Simulation summary

unsupported (100) nanosheet comprising 8 cationic layers of t-ZrO2 (P42/nmc), indices referred to a 3.6 × 3.6 × 5.2 Å cell, 3 O adsorbed as peroxide per 37 Å² surface cell on each side | r²SCAN+rVV10 (remark: not checked against measurements; it may have no barrier to the lower form; only metastable) | out-of-plane distance between metal-ion layers 7 and 8, numbered from the termination with the higher vacuum level: 1.738 Å
initially bare InP(110), after adsorbing 24.5 O per nm², 1.47 nm² cell | r²SCAN+rVV10 (remark: a rebuilt layer, which a real surface needn't reach; from a provisional projection) | average O–In ICOHP of added O atoms bonded to 1 In and 1 P: -4.49 eV | avg. O–In ICOBI, added O coordinated by 1 In and 1 P atoms: 0.53 | mean ICOHP(O–P) for added O with 1 In and 1 P neighbours: -11.35 eV | average O–P bond order (ICOBI) for added O coordinated to 1 In and 1 P: 0.92
bare GaAs(111)B surface in its (2×2) phase, neutral Sn atom on Ga's site, periodic surface cell, 1.66 nm² | r²SCAN+rVV10 | average bond distance ⟨r⟩ to the surrounding host atoms for Sn in the second atomic plane: 2.63 Å | d̄_Sn-host, fourth atomic layer: 2.60 Å | mean Sn-host bond distance (Sn in the 6th atomic layer): 2.60 Å
β-Ga2O3, interstitial oxygen (O_{i}), overall spin moment 0 μB when the defect charge is 0, 1 μB when it is -1, metastable arrangement when it is 0 | r²SCAN (remark: one charge is never the lowest (negative U); one vibration describes it poorly; from an extrapolated curve; such values missed their lab check) | mean number of phonons emitted (Huang–Rhys factor) on relaxing in charge state -1 from the charge 0 geometry: 100
(10-14) facet of FeCl2, reaction FeI2* → Fe vacancy + FeI2(g) at a top Fe atom (originally bonded to 5 Cl), 1.50 nm^2 surface supercell | rev-vdW-DF2//r²SCAN+rVV10 (remark: not checked against measurements; includes a rearrangement of the surface; its electronic state is in doubt; the vacancy's form may be peculiar to r2SCAN+rVV10) | energy required for desorption of the etch product: 1.67 eV
amorphous Ga-Zn oxide (Ga:Zn = 1:5), Zn atom (neighbours O at 1.94, 1.95 and 1.96 Å; nearest metal Zn at 2.51 Å; 2.25 Å from the defect) with the most spin in its sphere at an O vacancy holding one H (charge 0; as H on metal; the missing O was bonded to 5 Zn; nearest metals Zn at 2.0 Å, Zn at 2.2 Å, Zn at 2.2 Å, Zn at 2.4 Å and Zn at 2.5 Å) | LAK on r²SCAN geometries (remark: a learned potential made the glass; it may ionize in a larger cell; this form is never the stable one in HSE06) | l = 0 component of the spin population in the atom's PAW augmentation sphere: 0.075 electrons | n_p↑ − n_p↓ within the atomic PAW sphere: 0.063 electrons | d contribution to the atomic spin moment inside the PAW sphere: 0.005 electrons
HfC in #225, zinc interstitial (Zn_{i}) | r²SCAN (remark: not checked against measurements) | dissolution energy of Zn, referenced to bulk Zn: 6.27 eV
otherwise H-covered Ge(001) with a (2×1) reconstruction, reaction Br* + H* → HBr(g) (recombinative desorption) at facing atoms of two dimer rows (Ge-Br and Ge-H), periodic surface cell, 2.56 nm² | HSE06-D3(BJ)//r²SCAN+rVV10 (remark: r2SCAN+rVV10 missed its lab check on barriers; a spin crossing wasn't calculated; its electronic state is in doubt) | E_a,rev (from adsorbed products): 0.01 eV | overall reaction barrier, maximum energy rise from any state to a subsequent state, including product desorption: 2.65 eV
β-Si3N4(0001) with NH2 and NH coverages of 6.0 and 6.0 nm⁻², band of the Si-N stretch of NH2 bonded to Si (mixed with the motion of the slab's own bonds; one mode per cell) at the reacting site before the step N-H* + SiH2I2 → N-SiH2I* + HI, supercell cross-section 1.5 nm² | r²SCAN+rVV10 | relative weight of the specified vibration in the band: 79 %
hydroxyl-covered (0001) facet of hexagonal-phase La2O3 (10.0 OH/nm²), band of the O-H stretch of OH bonded to three La (7 modes per cell), supercell cross-section 1.2 nm² | GGA-PBEsol (remark: not checked against measurements; one of several forms of this termination) | IR band intensity per simulation cell (electric field along the surface normal): 50 km/mol
HfS2 (P-3m1) with V on 4.17% of the Hf sites (6.2×10²⁰ cm⁻³), bulk layered crystal, periodic array of neutral dopants, at the undoped r2SCAN+rVV10 lattice, no spin-orbit coupling | r²SCAN on r²SCAN+rVV10 geometries (remark: not checked against measurements) | ΔE_V on doping (host-core aligned): 0.021 eV | unfolded weight at the valence band edge E_v: 99 % | V contribution to the valence band maximum: 0.4 % | spin splitting at the top of the valence band (E_minority − E_majority): -0.008 eV | conduction-band shift ΔE_c relative to the undoped crystal, aligned at the host cores: 0.009 eV | CBM spectral weight: 72 %
a-Ga-Zn-O (cation ratio Ga:Zn = 5:1), O atom (neighbours Ga at 1.78 Å (which has 4 O), Ga at 1.87 Å (5 O), Ga at 2.09 Å (6 O)), defect-free, melt-quenched sample 7, broadened by 1 eV, energy scale aligned to the experimental peak of ZnO | r²SCAN with a full core hole (remark: not checked against measurements; a learned potential made the glass) | cross section at the 1st of 3 maxima in the O K-edge NEXAFS spectrum: 1.06 Mb | O K-edge XAS peak cross-section (peak 2 of 3): 0.75 Mb | peak absorption cross section σ_peak at the oxygen K edge (3rd peak out of 3): 0.77 Mb
bare Al(111), surface Al atom (bonded to 6 Al, and to Pt of the adsorbate; 0.7 Å above the adsorbate-free surface's top heavy atom) beside the adsorbed product of the step Pt(MeCp)Me3 → Pt(MeCp)Me2* + Me*, coverage 0.91 per nm² | r²SCAN on r²SCAN+rVV10 geometries (remark: the product may have lower forms) | initial-state Bader charge of Al (no core hole): 0.85 e | Bader charge of Al with the core hole (hole charge included): -0.36 e
In diffusion along the (10-11)[1-210] symmetric tilt grain boundary in hcp Ru | RPBE (remark: the same calculation in r2SCAN missed its lab check) | segregation energy from the energetically most favorable site in bulk ruthenium (negative if exothermic): -0.34 eV
zinc blende Si0.5Ge0.5 in #216, iridium dopant on a silicon site (Ir_{Si}), atomically ordered alloy, net magnetization 1 μB/cell (q = 0), 0 μB/cell (q = -1) | DD-r²SCAN (remark: the same atoms are lower as another defect; the spin is unsure; such barriers missed their lab check, and real ones can be far lower) | E_b (Marcus), electron capture, q = 0: 0.01 eV | Marcus hole-capture barrier, q = -1: 0.72 eV
ordered Hf0.5Zr0.5O2 in #7, magnesium–fluorine defect pair (Mg_{Hf}–F_{O}), polar orthorhombic phase, Hf and Zr in alternate (001) planes, charge 0, spin 1/2, on the O site with 1 Hf and 2 Zr at a mean 2.11 Å, about C1 symmetry, nucleus: O with 1 Hf at 2.00 Å, 1 Zr at 2.10 Å and 1 Mg at 2.16 Å, 2.63 Å from the atom with the most spin | HSE (remark: this charge is never the stable one) | N_p↑ − N_p↓ in the atom's PAW sphere: 0.042 electrons
Ni(TMEDA)Cl2* + AlI3* → Ni(TMEDA)Cl* + AlClI3* on Al-terminated Ni2Al3(10-11), tmeda: tetramethylethylenediamine | harmonic transition-state theory on optB88-vdW//rev-vdW-DF2 (remark: the same calculation in rev-vdW-DF2 missed its lab check on barriers; further bonds break past the saddle) | log10 of the forward reaction rate per site in s⁻¹ at unit coverages and 200 °C: 9.9 | log10 of the forward reaction rate per site in s⁻¹ at unit coverages and 300 °C: 10.4 | log10 of the forward reaction rate per site in s⁻¹ at unit coverages and 400 °C: 10.8
bare zinc-blende ZnS(110), reacted O3 (split into 3 × O (on S and Zn)), 0.82 nm⁻² coverage | r²SCAN on r²SCAN+rVV10 geometries (remark: other products may be lower) | ΔVL on adsorption with respect to the adsorbate-free substrate: 0.38 eV
a-In-Zn-O (cation ratio In:Zn = 1:3), O atom (bonded to 2 In and 2 Zn; 3.50 Å from the defect) at an O vacancy (charge 0; the missing O was bonded to 3 In and 1 Zn; nearest metals In at 1.8 Å, In at 2.0 Å, Zn at 2.5 Å, In at 2.7 Å and In at 3.5 Å) | r²SCAN (remark: such values missed their lab check; a learned potential made the glass; it may ionize in a larger cell) | C_Q(¹⁷O): -1.60 MHz | η (EFG): 0.64
alpha-Al2O3 in R-3c, Rh on Al's site, charge -3, spin 1/2, about C1 symmetry, nucleus: Rh with 3 O at 2.05 to 2.12 Å and 1 Al at 2.29 Å, part of the defect and with the most spin | PBEsol on HSE06 geometries (remark: transition-metal guests' couplings missed their lab check; this charge is never the stable one; the orbital term is left out, and may be large) | ¹⁰³Rh isotropic hyperfine coupling constant A_iso: 39.8 MHz | anisotropic ¹⁰³Rh hyperfine constant b (A∥ = a + 2b): 23.7 MHz
w-AlN, zinc–oxygen defect pair (Zn_{Al}–O_{N}), charge +1, spin 1/2, about Cs symmetry, nucleus: Al with 4 N at 1.87 to 1.91 Å, 1.91 Å from the atom with the most spin, mean of 2 alike | DD-PBE0 on HSE06 geometries (remark: the isotropic part lacks core polarization) | isotropic hyperfine parameter a for ²⁷Al: -21.7 MHz | b(²⁷Al) = (A_∥ − A_iso)/2: 0.82 MHz
a-Ga-Zn-O (cation ratio Ga:Zn = 1:1), O atom (bonded to 1 Ga and 3 Zn; 3.19 Å from the defect) at an O vacancy (charge +2; the missing O was bonded to 1 Ga and 3 Zn; nearest metals Ga at 2.1 Å, Zn at 2.7 Å, Zn at 2.8 Å, Zn at 2.9 Å and Ga at 3.2 Å) | r²SCAN (remark: not checked against measurements; a learned potential made the glass; includes a lasting rearrangement of the glass; without the cell's charged background, about 0.2 eV higher per unit of positive charge; with the core hole its sign may differ) | O 1s XPS binding energy shift (initial-state approximation) referenced to the mean of all O sites in the defect-free film: 0.21 eV | initial-state chemical shift of the O 1s XPS binding energy from the same atom's defect-free value: 0.13 eV
near-interface Ga vacancy in a pseudomorphic Al0.25Ga0.75N/GaN(0001) heterostructure, 1.0 Å deep in GaN from interface 1, the Ga-polar (0001) face of GaN in contact with Al0.25Ga0.75N, 4-fold N coordinated | HSE (remark: one site in one model; a broken-symmetry spin state; this method missed its lab check) | effective U for charge state 0: 0.68 eV
B1 MgO, vacancy–scandium defect pair (V_{O}–Sc_{Mg}), charge 0, spin 1/2, about C2v symmetry, nucleus: Mg with 5 O at 2.07 to 2.13 Å, 2.94 Å from the atom with the most spin, mean of 2 alike | PBEsol on HSE06 geometries (remark: the isotropic part lacks core polarization) | A_iso(²⁵Mg): 2.17 MHz | axial component b of the ²⁵Mg hyperfine tensor (A_∥ = A_iso + 2b): 0.22 MHz
WC in #187, Hf solute, Δμ_i ≤ 0 and vacancy E_f ≥ 0 as the only bounds on the rich limits, no limits from other compounds | RPBE on r²SCAN geometries (remark: the same calculation in r2SCAN missed its lab check; may not be converged with the cell's size; this route is in doubt) | Q (V_W mechanism, equilibrium, W-rich, from the most stable site): 9.28 eV | activation energy for W-vacancy-mediated diffusion at equilibrium under C-rich conditions, referenced to the most stable site: 8.87 eV
Sc2O3 in non-crystalline form, one N2 molecule, at one cell's bottleneck, in a ring of 4 Sc and 4 O atoms, centred 1.25 Å from the nearest atom of the undisturbed glass, closest contact N to O 2.25 Å | r²SCAN+rVV10 (remark: not checked against measurements; a learned potential made the glass; bonds of the glass change; for the intact gas, which may also react with the glass; one of the path's saddles is unconfirmed, so the barrier may be too low; a lower path may be missing) | energy barrier for permeation from the gas phase to the highest saddle point on the most favourable path through the glass: 3.88 eV | activation energy for diffusion, from the most stable site to the top of the easiest path through the glass: 2.89 eV | ZPE-corrected minus uncorrected permeation barrier: 0.06 eV
gas-phase protolysis WH2Cp2 + H2O2 → WH(OOH)Cp2 + H2 | ωB97M-V//ωB97X-D3(BJ) (remark: this method missed its lab check on transition metals' reaction enthalpies) | H(products) − H(reactants) at 298 K: -17.6 kJ/mol | reaction free energy ΔG at 100 °C and 1 bar: -0.5 kJ/mol | reaction free energy ΔG at 200 °C and 1 bar: 3.7 kJ/mol | reaction free energy ΔG at 300 °C and 1 bar: 7.6 kJ/mol | reaction free energy ΔG at 400 °C and 1 bar: 11.2 kJ/mol
a-In-Zn-O (cation ratio In:Zn = 1:2), O atom (bonded to 1 In and 3 Zn; 3.23 Å from the defect) at interstitial H (charge -1; as H on metal; nearest metals Zn at 1.6 Å, In at 2.2 Å, Zn at 2.4 Å, In at 3.1 Å and Zn at 3.1 Å) | LAK on r²SCAN geometries (remark: such values missed their lab check; a learned potential made the glass; usually not the lowest form at this charge) | C_Q(¹⁷O): -0.71 MHz
amorphous In-Ga-Zn oxide (In:Ga:Zn = 2:3:1), H on metal at an O vacancy holding one H (charge -1; with two electrons trapped on metals) | r²SCAN (remark: such values missed their lab check, which had only other elements; a learned potential made the glass; some sites may ionize in a larger cell; some sites aren't minima in HSE06; some sites include a lasting rearrangement of the glass; most sites are probably less stable than at charge +1) | average absolute value of C_Q(²H) across 30 sites: 0.066 MHz | ²H nuclear quadrupole coupling constant C_Q (absolute value, minimum over 30 sites): 0.033 MHz | upper end of the range of ²H C_Q magnitudes at 30 sites: 0.110 MHz | 1σ width of the distribution of ²H quadrupolar coupling (C_Q) magnitudes over 30 sites: 0.020 MHz | ²H NQCC magnitude abs(C_Q), averaged over the 7 sites where it is bonded to 1 Ga: 0.078 MHz | ²H NQCC magnitude abs(C_Q), averaged over the 3 sites where it is bonded to 2 Ga: 0.090 MHz
interface model of monoclinic HfO2(001) on a-SiO2, Si atom (bonded to 4 O at 1.61 to 1.63 Å; 2.3 Å from the defect's centre; 4.2 Å into the amorphous SiO2 from the interface) at an O vacancy (charge +2; 6.2 Å into the amorphous SiO2 from the interface) in a stack | HSE06 ΔSCF (remark: atoms' shifts narrowly missed their lab check; one small model of the interface; includes a wider rearrangement of the stack; not converged with the cell's size; the frozen core made Si's shifts 12% too large in test molecules) | Si 2p core-electron binding energy shift (ΔCEBE), zeroed at the interior average of the amorphous SiO2 film without the defect: 0.41 eV
a-In-Sn-O (In:Sn = 9:1) containing an H_i defect | r²SCAN (remark: a learned potential made the glass; not checked against measurements; the RPA puts such levels lower in energy) | RMS deviation of the transition level E(+1/-1) from its site average (only the hydride considered at q = -1): 0.17 eV
TiN(111), with a full layer of NH in the places of the next N, reaction N-H* + ZnEt2 → N-ZnEt* + C2H6 (first ligand exchange), 0.93 nm² cell | r²SCAN+rVV10 (remark: this method missed its lab check on barriers) | activation energy with respect to the adsorbed reactant: 0.63 eV | TS energy vs. separated reactants: 0.03 eV | E_a,rev (from adsorbed products): 1.85 eV | overall reaction barrier, maximum energy rise from any state to a subsequent state, including product desorption: 0.63 eV